Simulation summary

orthorhombic BaCsF₆Mo in Imma was studied in r2SCAN+U, where its atomic volume equals 20.2 Å^3/atom. RbLiUBr6 in P-31c was studied in r2SCAN+U, where its atomic volume equals 37.9 Å^3/atom. Within r2SCAN, rhombohedral Cr₃Si₂V₃ in R32 is found to have an atomic volume of 11.9 Å^3/atom. tetragonal O₆Sr₂TaTi in P4/mmm was studied in r2SCAN+U, where its atomic volume equals 12.7 Å^3/atom. tetragonal Ag₂MgZn₂ in P4/mbm was studied in r2SCAN, where its atomic volume equals 16.9 Å^3/atom. Within r2SCAN, tetragonal Co₂Sb₂Y in P4/nmm is found to have an atomic volume of 18.8 Å^3/atom. Rb6RaI8 in Fm-3m was studied in r2SCAN+rVV10, where its atomic volume equals 52.1 Å^3/atom. Within r2SCAN, tetragonal Hf₄Ir₃Nb in I4/mmm is found to have an atomic volume of 17.6 Å^3/atom. Within r2SCAN, monoclinic Cr₅Se₆Te₂ in C2/m is found to have an atomic volume of 21.9 Å^3/atom. Within r2SCAN+rVV10, rhombohedral Cl₂RuTh₂ in R3̄m is found to have an atomic volume of 27.6 Å^3/atom. Within r2SCAN+rVV10, monoclinic GeSe₂Te₃Y₆ in C2/m is found to have an atomic volume of 26.6 Å^3/atom. Within r2SCAN+rVV10, cubic AgCl₆Cs₂Pu in Fm3̄m is found to have an atomic volume of 31.1 Å^3/atom.